Na$_{3}$Pu$_{3}$SbSe$_{8}$ in R$\bar{3}$m | r2SCAN+rVV10 | m(Pu) 4.64 μB
YSc$_{3}$ in Pmmn | DFT (r2SCAN) | m(Y) 0.31 μB
Cs$_{2}$NpBr$_{2}$Cl$_{4}$ in I4/mmm | r2SCAN+rVV10 | m(Np) 2.87 μB
Rb2CuZn3F12 in P21/m | DFT (r2SCAN) | m(Cu) 1.15 μB
Rb$_{3}$Cd$_{2}$CrCl$_{9}$ in C2/m | r2SCAN+U+rVV10 | m(Cr) 3.44 μB
HgTi$_{2}$I$_{6}$ in C2/m | r2SCAN+U+rVV10 | m(Ti) 0.97 μB
Ba2MnS4 in I4/mmm | r2SCAN+rVV10 | m(Mn) 3.37 μB
ordered Zr$_{0.5}$Ti$_{0.5}$Co in Cmcm | DFT (r2SCAN) | m(Zr) -0.18 μB | m(Ti) -0.30 μB | m(Co) 1.46 μB
ordered Hf$_{0.5}$Ti$_{0.5}$Fe$_{2}$ in F$\bar{4}$3m | DFT (r2SCAN) | m(Hf) -0.51 μB | m(Ti) -1.14 μB | m(Fe) 2.49 μB
ScNiRuSn in F$\bar{4}$3m | DFT (r2SCAN) | m(Ni) 0.57 μB | m(Ru) 0.47 μB
FeNi$_{2}$Pd$_{6}$ in P$\bar{3}$ | DFT (r2SCAN) | m(Fe) 3.42 μB | m(Ni) 1.12 μB | m(Pd) 0.28 μB
Mg$_{30}$ZnMnO$_{32}$ in P4/mmm | r2SCAN+U | m(Mn) 4.19 μB